Computed values

formula & case & functional & result \\
\hline
In-doped wurtzite AlN with In on 16.7% of cation sites & (0001) film, biaxial strain ε = +3%, one quasi-random cation arrangement in an Al$_{40}$In$_8$N$_{48}$ cell & r²SCAN+rVV10 & mean net Bader charge of Al 2.49 e; mean net Bader charge of In 1.56 e; mean net Bader charge of N -2.34 e \\
(Zn, Zr)-codoped w-AlN with Zn on 8.33% and Zr on 8.33% of cation sites & no applied stress, one SQS realization with cell contents Al$_{40}$Zn$_4$Zr$_4$N$_{48}$ & r²SCAN+rVV10 & mean net Bader charge of Al 2.50 e; mean net Bader charge of Zn 1.09 e; mean net Bader charge of Zr 2.29 e; mean net Bader charge of N -2.36 e \\
monoclinic (P21/c) Hf0.5Zr0.5O2 with Al on 3.12% of the cation sites and Ta on 3.12% of the cation sites & stress-free, one quasi-random Hf15Zr15AlTaO64 cell & r²SCAN+rVV10 & mean net Bader charge of Al 2.60 e; mean net Bader charge of Hf 2.72 e; mean net Bader charge of Zr 2.68 e; mean net Bader charge of Ta 3.04 e; mean net Bader charge of O -1.35 e \\
(Zn, Zr)-codoped w-Al$_{0.75}$Sc$_{0.25}$N with Zn on 8.33% and Zr on 8.33% of cation sites & no applied stress, one SQS realization with cell contents Al$_{28}$Sc$_{12}$Zr$_4$Zn$_4$N$_{48}$ & r²SCAN+rVV10 & mean net Bader charge of Al 2.49 e; mean net Bader charge of Zr 2.29 e; mean net Bader charge of Sc 1.89 e; mean net Bader charge of Zn 1.09 e; mean net Bader charge of N -2.21 e \\
zinc blende AlN with Be on 4.17% of the cation sites and O on 4.17% of the anion sites & stress-free, one quasi-random Al46Be2N46O2 cell & r²SCAN+rVV10 & mean net Bader charge of Al 2.50 e; mean net Bader charge of Be 1.73 e; mean net Bader charge of N -2.49 e; mean net Bader charge of O -1.76 e \\
Ga-doped wurtzite Al$_{0.75}$Sc$_{0.25}$N with Ga on 16.7% of cation sites & no applied stress, one SQS realization with cell contents Al$_{28}$Sc$_{12}$Ga$_8$N$_{48}$ & r²SCAN+rVV10 & mean net Bader charge of Al 2.49 e; mean net Bader charge of Ga 1.65 e; mean net Bader charge of Sc 1.89 e; mean net Bader charge of N -2.20 e \\
wurtzite AlN with Nd on 16.7% of the cation sites & stress-free, one quasi-random Al40Nd8N48 cell & r²SCAN+rVV10 & mean net Bader charge of Al 2.48 e; mean net Bader charge of Nd 1.85 e; mean net Bader charge of N -2.38 e \\
layered hexagonal AlN alloyed with Sc (27.1% of the cation sublattice), flat layers imposed & epitaxially strained to the (0001) plane of the wurtzite phase at +1% biaxial strain, single Al$_{35}$Sc$_{13}$N$_{48}$ SQS & r²SCAN+rVV10 & mean net Bader charge of Al 2.52 e; mean net Bader charge of Sc 1.85 e; mean net Bader charge of N -2.34 e \\
monoclinic (P21/c) HfO2 with Al on 6.25% of the cation sites and Ta on 6.25% of the cation sites & clamped to the polar phase's (001) plane at -2% biaxial strain, in its own lowest orientation, one quasi-random Hf28Al2Ta2O64 cell & r²SCAN+rVV10 & mean net Bader charge of Al 2.60 e; mean net Bader charge of Hf 2.71 e; mean net Bader charge of Ta 3.04 e; mean net Bader charge of O -1.36 e \\
Hf$_{0.75}$Zr$_{0.25}$O$_2$:Al (12.5 cat%) in the monoclinic P21/c phase with compensating V_O on 3.12% of sites & no applied stress, one SQS realization with cell contents Hf$_{21}$Zr$_7$Al$_4$O$_{62}$ & r²SCAN+rVV10 & mean net Bader charge of Al 2.59 e; mean net Bader charge of Hf 2.72 e; mean net Bader charge of Zr 2.68 e; mean net Bader charge of O -1.39 e \\
wurtzite-structure AlN with 6.25% cation-site occupancy by hafnium and 2.08% charge-compensating metal-site vacancies & (0001) film, biaxial strain ε = +3%, one quasi-random cation arrangement in an Al$_{44}$Hf$_3$N$_{48}$ cell & r²SCAN+rVV10 & mean net Bader charge of Al 2.50 e; mean net Bader charge of Hf 2.36 e; mean net Bader charge of N -2.43 e \\
Al,Y-codoped t-Hf$_{0.5}$Zr$_{0.5}$O$_2$ (P42/nmc) with 3.12% Al and 3.12% Y on the cation sublattice and 1.56% of O sites vacant for charge compensation & no applied stress, one SQS realization with cell contents Hf$_{15}$Zr$_{15}$AlYO$_{63}$ & r²SCAN+rVV10 & mean net Bader charge of Al 2.59 e; mean net Bader charge of Hf 2.73 e; mean net Bader charge of Zr 2.69 e; mean net Bader charge of Y 2.26 e; mean net Bader charge of O -1.37 e \\
monoclinic (P21/c) HfO2 with Al on 3.12% of the cation sites and V on 3.12% of the cation sites & stress-free, one quasi-random Hf30AlVO64 cell & r²SCAN+rVV10 & mean net Bader charge of Al 2.60 e; mean net Bader charge of Hf 2.72 e; mean net Bader charge of V 2.36 e; mean net Bader charge of O -1.35 e \\
layered hexagonal (held flat) Al0.67Sc0.33N with Si on 6.25% of the cation sites and compensating vacancies on 2.08% of the cation sites & stress-free, one quasi-random Al28Sc16Si3N48 cell & r²SCAN+rVV10 & mean net Bader charge of Al 2.51 e; mean net Bader charge of Sc 1.88 e; mean net Bader charge of Si 3.11 e; mean net Bader charge of N -2.28 e \\
Ca-doped rocksalt Al$_{0.67}$Sc$_{0.33}$N with 18.8% cation substitution and charge-compensating vacancies on 6.25% of the nitrogen sites & no applied stress, one SQS realization with cell contents Al$_{23}$Sc$_{16}$Ca$_9$N$_{45}$ & r²SCAN+rVV10 & mean net Bader charge of Al 2.48 e; mean net Bader charge of Sc 1.88 e; mean net Bader charge of Ca 1.41 e; mean net Bader charge of N -2.22 e \\
rock salt Al0.67Sc0.33N with Ge on 12.5% of the cation sites and compensating vacancies on 4.17% of the cation sites & stress-free, one quasi-random Al24Sc16Ge6N48 cell & r²SCAN+rVV10 & mean net Bader charge of Al 2.52 e; mean net Bader charge of Sc 1.90 e; mean net Bader charge of Ge 2.06 e; mean net Bader charge of N -2.15 e \\
layered hexagonal (held flat) AlN with Sc on 41.7% of the cation sites & clamped to the wurtzite phase's (0001) plane at +3% biaxial strain, one quasi-random Al28Sc20N48 cell & r²SCAN+rVV10 & mean net Bader charge of Al 2.51 e; mean net Bader charge of Sc 1.87 e; mean net Bader charge of N -2.24 e \\
antipolar Pbca polymorph of HfO$_2$ containing 3.12% aluminum in its cation sublattice and 1.56% fluorine in its anion sublattice & no applied stress, one SQS realization with cell contents Hf$_{31}$AlO$_{63}$F & r²SCAN+rVV10 & mean net Bader charge of Al 2.60 e; mean net Bader charge of Hf 2.73 e; mean net Bader charge of O -1.37 e; mean net Bader charge of F -0.83 e \\
Si-doped zinc-blende AlN (6.25% of cation sites) with 2.08% compensating cation vacancies & no applied stress, one SQS realization with cell contents Al$_{44}$Si$_3$N$_{48}$ & r²SCAN+rVV10 & mean net Bader charge of Al 2.49 e; mean net Bader charge of Si 3.14 e; mean net Bader charge of N -2.48 e \\
layered hexagonal Al$_{0.75}$Sc$_{0.25}$N alloyed with Y (16.7% of the cation sublattice), flat layers imposed & epitaxially strained to the (0001) plane of the wurtzite phase at -2% biaxial strain, single Al$_{28}$Sc$_{12}$Y$_8$N$_{48}$ SQS & r²SCAN+rVV10 & mean net Bader charge of Al 2.50 e; mean net Bader charge of Y 1.93 e; mean net Bader charge of Sc 1.85 e; mean net Bader charge of N -2.24 e \\
layered hexagonal Al$_{0.75}$Sc$_{0.25}$N alloyed with Ga (33.3% of the cation sublattice), flat layers imposed & no applied stress, one SQS realization with cell contents Al$_{20}$Ga$_{16}$Sc$_{12}$N$_{48}$ & r²SCAN+rVV10 & mean net Bader charge of Al 2.51 e; mean net Bader charge of Ga 1.70 e; mean net Bader charge of Sc 1.89 e; mean net Bader charge of N -2.08 e \\
Lu-doped wurtzite AlN with Lu on 25% of cation sites & no applied stress, one SQS realization with cell contents Al$_{36}$Lu$_{12}$N$_{48}$ & r²SCAN+rVV10 & mean net Bader charge of Al 2.49 e; mean net Bader charge of Lu 1.93 e; mean net Bader charge of N -2.35 e \\
Gd-doped wurtzite AlN with Gd on 41.7% of cation sites & no applied stress, one SQS realization with cell contents Al$_{28}$Gd$_{20}$N$_{48}$ & r²SCAN+rVV10 & mean net Bader charge of Al 2.47 e; mean net Bader charge of Gd 1.85 e; mean net Bader charge of N -2.21 e \\
layered hexagonal AlN alloyed with Ga (50% of the cation sublattice), flat layers imposed & no applied stress, one SQS realization with cell contents Al$_{24}$Ga$_{24}$N$_{48}$ & r²SCAN+rVV10 & mean net Bader charge of Al 2.52 e; mean net Bader charge of Ga 1.72 e; mean net Bader charge of N -2.12 e \\